Simulation summary

- Ag1 Al1 Te3 Zn1 in C2221, no. 20: r2SCAN+rVV10 calculated energy band gap 1.6 eV